DFT results

HSE06-D3(BJ)//r²SCAN+rVV10 run on H-terminated Si(111) (one H per surface Si atom), etch step (*Si)3SiH + F(g) → (*Si)3Si• + HF(g) (F• taking H), A_cell = 1.15 nm² (remark: not checked against measurements) finished: reaction energy (from the separated reactants to the separated products) = -2.50 eV, reaction energy (from the separated reactants to the adsorbed products, before desorption) = -2.67 eV, desorption energy of the gaseous product = 0.17 eV
optB88-vdW//rev-vdW-DF2 run on the reaction IrO(chd)* → IrO* + chd* on Ir(211), chd: 1,3-cyclohexadiene (remark: this method puts whole depositions too far uphill) finished: reaction energy (each species adsorbed separately) = -1.14 eV
rev-vdW-DF2 run on fragmentation of adsorbed CHCHCHCC into C2H2 and CHCC adspecies on Si-terminated NbSi2(10-12) (remark: not checked against measurements; the surface itself rearranges) finished: reaction energy (each species adsorbed separately) = 0.37 eV
rev-vdW-DF2 run on MoHOCl2 + H → MoOCl2 + H2 reaction with all species adsorbed on Mo(110) (remark: this method puts whole depositions too far uphill; a pose with a barely broken bond is lower) finished: reaction energy (each species adsorbed separately) = 0.88 eV
r²SCAN+rVV10//rev-vdW-DF2 run on the reaction Ru(C6H6)(chd)* → Ru(C6H6)* + chd* on Ru/Si-terminated CsCl-type RuSi(110), chd: 1,3-cyclohexadiene (remark: this method puts whole depositions too far uphill) finished: reaction energy (each species adsorbed separately) = -2.25 eV
rev-vdW-DF2 run on reaction Co(tmeda)* → Co* + tmeda* on Co(0001), tmeda: tetramethylethylenediamine (remark: this method puts whole depositions too far uphill) finished: reaction energy (each species adsorbed separately) = 0.79 eV
r²SCAN+rVV10//rev-vdW-DF2 run on Zn(C2H5)F* dissociation to Zn(C2H5)* + F* at the (0001) surface of ruthenium (remark: this method puts whole depositions too far uphill) finished: reaction energy (each species adsorbed separately) = 0.00 eV
optB88-vdW//rev-vdW-DF2 run on the reaction SiHCl2* → SiCl2* + H* on Co/Si-terminated CoSi(100) (remark: not checked against measurements) finished: reaction energy (each species adsorbed separately) = 0.25 eV
RPBE//r²SCAN+rVV10 run on Br-covered Ag(111) (0.9 Br atoms per nm² on the terrace), etch step *AgBr + *Br → AgBr2(g) (the Ag is an adatom, and takes Br from the terrace), 1.15 nm² slab cell (remark: not checked against measurements) finished: reaction energy (to the adsorbed products, before desorption) = 0.01 eV, reaction energy (to the adsorbed product in its lowest form found) = -0.18 eV
rev-vdW-DF2 run on surface reaction AlH(CH3)2* + Ti(CH3)Cl3* → AlH(CH3)2Cl* + Ti(CH3)Cl2* on the Al-terminated γ-TiAl(110) surface (remark: this method puts whole depositions too far uphill; a bond is so stretched that an adsorbate may be little more than its pieces) finished: reaction energy (each species adsorbed separately) = 0.36 eV
optB88-vdW//rev-vdW-DF2 run on iodine transfer from adsorbed SiCl2I2 to the Si-terminated (10-11) surface of hexagonal MoSi2 to form adsorbed SiCl2I (remark: not checked against measurements; the surface itself rearranges) finished: reaction energy (each species adsorbed separately) = -1.28 eV
rev-vdW-DF2 run on splitting of an adsorbed H2 molecule into 2 H adatoms on Ni(111) (remark: not checked against measurements) finished: reaction energy (each species adsorbed separately) = -0.82 eV
HSE06-D3(BJ)//r²SCAN+rVV10 run on Si-H-terminated α-cristobalite SiO2(101) (4.9 groups/nm²), reaction Si-H* + SiMe3(NMe2) → Si-SiMe3* + HNMe2 (SiMe3(NMe2) = (dimethylamino)trimethylsilane), in-plane cell area 1.63 nm² (remark: not checked against measurements) finished: reaction energy (from the separated reactants to the adsorbed products) = 0.06 eV, reaction energy (from the separated reactants to the separated products) = 0.28 eV, desorption energy of the gaseous product = 0.22 eV
rev-vdW-DF2//r²SCAN+rVV10 run on otherwise clean silicon (001)-(2×1) surface, reaction Cl* + H* → HCl(g) (recombinative desorption) at the two atoms of one dimer (Si-Cl and Ge-H), in-plane supercell area 2.36 nm² (remark: not checked against measurements) finished: reaction energy (to the separated products) = 2.16 eV
rev-vdW-DF2 run on CHOH* dissociation to HCO* + H* on the IrAl(110) surface exposing both Al and Ir (remark: not checked against measurements) finished: reaction energy (each species adsorbed separately) = -0.62 eV
rev-vdW-DF2 run on the reaction CHCHCHCCHC* → CCHCHCCHC* + H* on Rh(111) (remark: not checked against measurements) finished: reaction energy (each species adsorbed separately) = -0.27 eV
optB88-vdW//rev-vdW-DF2 run on AlFI2(a) → AlI2(a) + F(a) on the Al-terminated (110) face of Al3Ta (remark: this method puts whole depositions too far uphill) finished: reaction energy (each species adsorbed separately) = 0.67 eV
RPBE//r²SCAN+rVV10 run on bare (100) face of TiN, reaction Mo(cht)(CO)3 → Mo(cht)(CO)2* + CO* (Mo(cht)(CO)3 = tricarbonyl(cycloheptatriene)molybdenum), in-plane cell area 1.16 nm² (remark: not checked against measurements) finished: reaction energy (from the separated reactants to the adsorbed products, with the surface annealed) = 0.30 eV
optB88-vdW//rev-vdW-DF2 run on HCHO(a) → HCO(a) + H(a) on the Al-terminated (110) face of Al3Ti (remark: not checked against measurements) finished: reaction energy (each species adsorbed separately) = 0.53 eV
HSE06-D3(BJ)//r²SCAN+rVV10 run on amorphous Al2O3 with 7.2 OH/nm², reaction [C6H6N]* + Mo(NtBu)2(NMe2)2 → NMe2* + [C6H6N]Mo(NtBu)2(NMe2) (Mo(NtBu)2(NMe2)2 = bis(tert-butylimido)bis(dimethylamido)molybdenum) at a full inhibitor layer of aniline (bound by aniline + OH* → C6H6N* + H2O; 4.5 per nm²), in-plane cell area 1.11 nm² (remark: not checked against measurements; a surface atom is drawn up, over an unknown barrier; one patch of a glass that a learned potential made; the slab has a lower form) finished: reaction energy (from the separated reactants to the separated products) = 3.60 eV
rev-vdW-DF2//r²SCAN+rVV10 run on bare W(110) slab, reaction [C4H7O]* + HfI4 → I* + [C4H7O]HfI3* at a full inhibitor layer of butanal (bound by butanal → C4H7O* + ½ H2; 4.0 per nm²), in-plane cell area 1.48 nm² (remark: not checked against measurements; a product has no bond to the surface, and might desorb) finished: reaction energy (from the separated reactants to the adsorbed products) = -0.65 eV
RPBE//rev-vdW-DF2 run on CH3CH(O)CH2NC* ⟶ CH2CH(O)CH2NC* + H* at the Ni-terminated (100) facet of δ-phase Ni2Si (lattice constants b < a < c) (remark: not checked against measurements) finished: reaction energy (each species adsorbed separately) = 0.58 eV
r²SCAN+rVV10//rev-vdW-DF2 run on CH2OH* → CHOH* + H* on the Al-terminated θ-CuAl2(001) surface (remark: not checked against measurements) finished: reaction energy (each species adsorbed separately) = -0.06 eV
RPBE//rev-vdW-DF2 run on CCCHCHO* dissociation to CCCHCO* + H* at the (111) surface of copper (remark: not checked against measurements) finished: reaction energy (each species adsorbed separately) = 0.99 eV
RPBE//rev-vdW-DF2 run on fragmentation of adsorbed CH3NH into CH3 and NH adspecies on Al-terminated RuAl(100) (remark: not checked against measurements) finished: reaction energy (each species adsorbed separately) = 0.06 eV